Computed values

Formula	Symmetry	System	Method	Result
HfO₂ (hafnium dioxide)	-	Hf knock-on, monoclinic baddeleyite, a < b < c, β = 99°, bonded to 7 O, 192-atom supercell at 0 K, recoil along [-1 -0.09 0.02], 47° from pointing at a bonded neighbour, impact parameter 0.8 Å to the O atom 3.5 Å ahead	r2SCAN molecular dynamics	peak kinetic energy of any non-PKA atom (35.7 eV recoil) 5.1 eV; peak kinetic energy of any non-PKA atom (42.8 eV recoil) 6.4 eV; peak kinetic energy of any non-PKA atom (46.9 eV recoil) 7.0 eV; peak kinetic energy of any non-PKA atom (51.4 eV recoil) 8.7 eV
InP	F-43m	recoiling P atom, bonded to 4 In, 144-atom cell at 0 K, kicked about 3° off [111], 68° from pointing at a bonded neighbour, on a line that passes 2.2 Å from the In atom 4.4 Å ahead	r2SCAN molecular dynamics	peak kinetic energy of any non-PKA atom (6.91 eV recoil) 1.9 eV; peak kinetic energy of any non-PKA atom (8.29 eV recoil) 2.1 eV; peak kinetic energy of any non-PKA atom (9.09 eV recoil) 0.5 eV; peak kinetic energy of any non-PKA atom (9.95 eV recoil) 0.5 eV
AlSb	F-43m	recoiling Sb atom, bonded to 4 Al, 144-atom cell at 0 K, kicked along [0.17 -1 0.01], 48° from pointing at a bonded neighbour, on a line that passes 1.8 Å from the Al atom 4.8 Å ahead	r2SCAN molecular dynamics	peak kinetic energy of any non-PKA atom (6.91 eV recoil) 1.0 eV; peak kinetic energy of any non-PKA atom (8.29 eV recoil) 0.9 eV; peak kinetic energy of any non-PKA atom (9.95 eV recoil) 0.8 eV; peak kinetic energy of any non-PKA atom (11.9 eV recoil) 1.0 eV; peak kinetic energy of any non-PKA atom (13.1 eV recoil) 1.2 eV; peak kinetic energy of any non-PKA atom (14.3 eV recoil) 1.1 eV
GaP (gallium monophosphide)	F4̄3m	P knock-on, struck atom bonded to 4 Ga, 144 atoms per cell, 0 K, momentum transfer along [0.32 -0.48 1], 26° off the direction to a bonded atom, Ga lying 2.1 Å downrange at a lateral offset of 1.0 Å	r2SCAN molecular dynamics	peak kinetic energy of any non-PKA atom (6.91 eV recoil) 2.3 eV; peak kinetic energy of any non-PKA atom (11.9 eV recoil) 4.0 eV; peak kinetic energy of any non-PKA atom (14.3 eV recoil) 4.7 eV; peak kinetic energy of any non-PKA atom (17.2 eV recoil) 5.5 eV; peak kinetic energy of any non-PKA atom (20.6 eV recoil) 6.5 eV; peak kinetic energy of any non-PKA atom (24.8 eV recoil) 7.5 eV
Si₂N₂O (disilicon dinitride oxide)	-	Si knock-on, sinoite structure, c < b < a, PKA with 3 N and 1 O nearest neighbours, 200 atoms at 0 K, launch direction [-1 0.3 -0.33] lying 23° from the nearest bond, closest pass 0.6 Å to the O atom 1.5 Å ahead	r2SCAN molecular dynamics	peak kinetic energy of any non-PKA atom (11.9 eV recoil) 4.3 eV; peak kinetic energy of any non-PKA atom (17.2 eV recoil) 6.6 eV; peak kinetic energy of any non-PKA atom (20.6 eV recoil) 7.9 eV; peak kinetic energy of any non-PKA atom (24.8 eV recoil) 9.8 eV; peak kinetic energy of any non-PKA atom (29.7 eV recoil) 11.8 eV; peak kinetic energy of any non-PKA atom (32.6 eV recoil) 13.1 eV